Calculations on a neutral Zn vacancy in orthorhombic ZnGeN2 (Pna21) with r²SCAN yield a change of the net moment by a vacancy of 2 μB.